Calculations on a neutral Ta-on-Ag antisite in Ta2Ag [Cmmm] (36-atom cell) with r²SCAN yield a density of states within about 0.4 eV of the Fermi level of 0.844 states/eV per atom.
With GGA-PBE, we obtain for Zr2AlC MAX phase [P63/mmc] (remark: doubtful: it includes the strain energy of another functional's geometry) a formation energy of -0.7 eV per atom.
Calculations on spinel cadmium gallate with MACE-MPA-0+D3(BJ) (machine-learned potential) yield a shear modulus (Hill average) of 53.13 GPa, a Young's modulus (Hill average) of 143.3 GPa, an elastic constant C11 of 192.4 GPa, an elastic constant C12 of 140.9 GPa and an elastic constant C44 of 85.90 GPa.
Calculations on CsGaS2-mC16 [C2/c, #15] with GGA-PBE yield a formation energy of -1.1 eV per atom.
Calculations on neutral Ge on the Si site in rhombohedral ordered Si1.5Ge1.5N4 [R3, #146] (vs. pure elements, 28 atoms/cell) with GGA-PBEsol yield a formation energy of 2.3 eV.
With WC, we obtain for cubic Mn1 Zn1 (110) [Pm-3m, #221] (6.2 Å thin film) (remark: doubtful: it includes the strain energy of another functional's geometry) a surface energy of 1.9 J/m².
With LDA, we obtain for SnGeSi [P3m1] a density of states within about 0.4 eV of the Fermi level of 0.092 states/eV per atom.
With GGA-PBEsol, we obtain for tetragonal Al2 Co1 Ru1 (110) [P4/mmm, #123] (4.1 Å thin film) a mean distance to the nearest neighbour of 2.432 Å, a distance between the film's outermost nuclei of 2.202 Å and a shortest distance between two atoms of 2.403 Å.